Sc$_3$NiAu$_2$ in P4/mmm, cadmium atom occupying a gold lattice site (Cd$_\text{Au}$), sublattice concentration 1/8 by LDA (remark: doubtful: it includes the strain energy of another functional's geometry) → energy of substitution 1.04 eV
ZrAu$_2$ in I4/mmm, (100)-oriented surface, film 8.9 angstroms in thickness by HISS (remark: doubtful: it includes the strain energy of another functional's geometry) → surface energy per unit area 1.98 J/m2
Zr$_4$C$_2$O in P-1, boron atom occupying a carbon lattice site (B$_\text{C}$), sublattice concentration 1/10 by r²SCAN → electronic DOS in a window of about ±0.4 eV centered on the Fermi energy 0.309 states/eV per atom
Ag$_2$InSnTe$_4$ in I-42m, titanium atom occupying a tin lattice site (Ti$_\text{Sn}$), sublattice concentration 1/4 by r²SCAN (remark: doubtful) → energy of substitution -1.29 eV
SrAg$_5$In in I-4m2, (100)-oriented surface, film 7.2 angstroms in thickness by vdW-DF-C09 → workfunction 3.85 eV
Sc$_3$SiSe$_2$ in C2/c, (010)-oriented surface, film 5.7 angstroms in thickness by HSE → electronic DOS in a window of about ±0.2 eV centered on the Fermi energy 0.456 states/eV per atom
Li4IrO4 in I4/m, (110) surface, 10.1 Å film by HSE (remark: not the ground state; doubtful: two programs disagree under PBEsol) → largest local spin magnetic moment μ$_{spin}$ 1.519 μB
SnSe, (110) film, about 8 Å thick by GGA-PBEsol → electron affinity 3.95 eV